DFT results

r²SCAN gives the (110) surface of La2W2O9 (space group P21/c) a surface energy of 0.90 J/m2.
r²SCAN predicts that the (110) surface of Ni4Be2Zn2Si (space group I4mm) has a surface energy of 1.66 J/m2.
r²SCAN predicts that Ba4Sr2C9 (space group C2/m) has a shear modulus of 24 GPa and a Young's modulus of 62 GPa.
r²SCAN predicts that hexagonal pentatitanium trisilicide has a density of 4.38 g/cm³, an energy above competing phases of -37 meV/atom, a cohesive energy of 5.48 eV/atom and a states at Fermi level of 0.49 per eV per atom. Experiment gives it a density of 4.3 g/cm³.
r²SCAN predicts that KPd2 (space group P63/mmc) has a density of 6.96 g/cm³, an energy above competing phases of 19 meV/atom, a cohesive energy of 3.05 eV/atom and a states at Fermi level of 0.67 per eV per atom.
r²SCAN gives the (010) facet of Hf2Ta4Rh7GeSb5Te (space group P1) (remark: may be polar) a surface energy of 1.67 J/m2.
r²SCAN predicts that B7AsO12 (space group P213) has an energy of formation of -2.35 eV/atom.
r²SCAN predicts that the (201) facet of Au3Zn (R2) has a surface energy of 0.93 J/m2.
r2SCAN+rVV10 gives Pd5Pt3As16 (space group R-3) a shear modulus of 81 GPa and a Young's modulus of 203 GPa.
HSE06 gives Rh2SnTe (space group Pmn21) a calculated band gap of 0.00 eV.
r²SCAN gives Ac2MgSiO6 (space group Fm-3m) an energy of formation of -3.43 eV/atom.
r²SCAN gives Ta2Te2O11 (space group C2/c) a density of 7.47 g/cm³, an energy above competing phases of 3 meV/atom and a cohesive energy of 5.38 eV/atom.